Calculated properties

At the r2SCAN+rVV10 level, amorphous Si40Al31Hf29 oxynitride with 13% N (remark: a learned potential made the glass; this method failed its lab check; its conductivities tend to be low) shows an Allen-Feldman thermal conductivity at 100 K of 0.356 W/mK, an Allen-Feldman thermal conductivity at 150 K of 0.515 W/mK, an Allen-Feldman thermal conductivity at 200 K of 0.635 W/mK, an Allen-Feldman thermal conductivity at 250 K of 0.724 W/mK, an Allen-Feldman thermal conductivity at 400 K of 0.882 W/mK and an Allen-Feldman thermal conductivity at 500 K of 0.936 W/mK. At the r2SCAN+rVV10 level, a-N₅₃O₅Si₄₂ (mass density 2.909 g cm⁻³) (remark: a learned potential made the glass) shows a glass-limit thermal conductivity at room temperature from Cahill's formula of 1.6 W/mK, a Cahill-Pohl minimum thermal conductivity at high temperature of 2.3 W/mK, a longitudinal speed of sound of 9.72 km s⁻¹ and a shear wave velocity of 5.80 km s⁻¹. At the r2SCAN+rVV10 level, a-AlSiYOxNy (Al:Si:Y = 52:30:18, O:N = 87:13) (remark: a learned potential made the glass) shows a mean Z*_Al of 2.73 e, a mean Z*_N of -2.20 e, a mean Z*_O of -1.90 e, a mean Z*_Si of 3.14 e and a mean Z*_Y of 3.63 e. At the r2SCAN+rVV10 level, a-In₀.₇₁W₀.₁₆Zn₀.₁₃O₁.₆₇₅ (remark: a learned potential made the glass) shows a glass-limit thermal conductivity at room temperature from Cahill's formula of 0.83 W/mK, a Cahill-Pohl minimum thermal conductivity at high temperature of 0.91 W/mK, a longitudinal speed of sound of 4.57 km s⁻¹ and a shear wave velocity of 2.28 km s⁻¹.